Calculated properties

HSE06 on r2SCAN geometries predicts that an In atom (bonded to 6 O; 2.64 Å from the defect) at interstitial H (charge -1; as a hydroxyl; nearest metals Ga at 2.3 Å, In at 2.6 Å, In at 2.8 Å, Ga at 3.0 Å and In at 3.3 Å) in amorphous ternary oxide containing indium and gallium in a mole ratio of 3 to 1 (remark: such values missed their lab check, which had only other elements; a learned potential made the glass; the structure isn't a minimum in HSE06; it may ionize in a larger cell; metals trap two of the electrons, and in HSE06 such forms are almost never as stable as charge +1; includes a lasting rearrangement of the glass) has a quadrupole coupling C_Q of ¹¹⁵In of -231 MHz. r²SCAN gives an In atom (bonded to 6 O at 2.06 to 2.23 Å) in amorphous In-Ga oxide (In:Ga = 2:1) (defect-free, quenched sample 3) (remark: such values missed their lab check, which had only other elements; a learned potential made the glass) a quadrupole coupling C_Q of ¹¹⁵In of -168 MHz and a field-gradient asymmetry η of 0.61. r²SCAN predicts that an In atom (neighbours O at 2.07, 2.11, 2.19 and 2.26 Å; H at 1.80 and 2.44 Å; nearest metal Zn at 3.07 Å; 1.8 Å from the defect) at an O vacancy holding two H (charge 0; as two H on metals; the missing O was bonded to 1 In, 1 Ga and 2 Zn; nearest metals In at 2.1 Å, Zn at 2.1 Å, Zn at 2.1 Å, Ga at 2.5 Å and Zn at 3.4 Å) in a-InGaZnO (In:Ga:Zn = 1:1:2) (remark: such values missed their lab check, which had only other elements; a learned potential made the glass) has a quadrupole coupling C_Q of ¹¹⁵In of -242 MHz and a field-gradient asymmetry η of 0.25. LAK on r2SCAN geometries gives an In atom (bonded to 5 O and 1 H; to 6 O without the defect; 2.25 Å from the defect) at an O vacancy holding one H (charge +1; as H on metal; the missing O was bonded to 2 In and 2 Ga; nearest metals Ga at 1.9 Å, In at 2.1 Å, In at 2.3 Å, Ga at 2.5 Å and Ga at 3.7 Å) in amorphous In-Ga oxide (In:Ga = 1:2) (remark: such values missed their lab check, which had only other elements; a learned potential made the glass; the structure isn't a minimum in HSE06) a quadrupole coupling C_Q of ¹¹⁵In of -221 MHz. HSE06 on r2SCAN geometries predicts that an In atom (bonded to 6 O at 2.09 to 2.40 Å) in a-InGaZnO (In:Ga:Zn = 4:1:1) (defect-free, quenched sample 6) (remark: such values missed their lab check, which had only other elements; a learned potential made the glass) has a quadrupole coupling C_Q of ¹¹⁵In of 198 MHz. LAK on r2SCAN geometries gives an In atom (bonded to 6 O; 2.62 Å from the defect) at an O vacancy (charge 0; the missing O was bonded to 2 In, 1 Ga and 1 Zn; nearest metals Zn at 1.6 Å, Ga at 1.7 Å, In at 2.4 Å, In at 2.6 Å and In at 3.5 Å) in a-InGaZnO (In:Ga:Zn = 2:3:1) (remark: such values missed their lab check, which had only other elements; a learned potential made the glass) a quadrupole coupling C_Q of ¹¹⁵In of 174 MHz. LAK on r2SCAN geometries gives an In atom (neighbours O at 2.14, 2.14, 2.15, 2.20, 2.29 and 2.31 Å; nearest metal Zn at 2.98 Å; 2.65 Å from the defect) at interstitial H (charge +1; as a hydroxyl; nearest metals Zn at 2.4 Å, In at 2.5 Å, In at 2.6 Å, In at 2.7 Å and Zn at 2.8 Å) in amorphous ternary oxide containing indium and zinc in a mole ratio of 2 to 1 (remark: such values missed their lab check, which had only other elements; a learned potential made the glass) a quadrupole coupling C_Q of ¹¹⁵In of -169 MHz and a field-gradient asymmetry η of 0.65. r²SCAN gives an In atom (bonded to 6 O at 2.10 to 2.27 Å) in a-InGaZnO (In:Ga:Zn = 5:1:6) (defect-free, quenched sample 6) (remark: such values missed their lab check, which had only other elements; a learned potential made the glass) a quadrupole coupling C_Q of ¹¹⁵In of -63 MHz and a field-gradient asymmetry η of 0.07.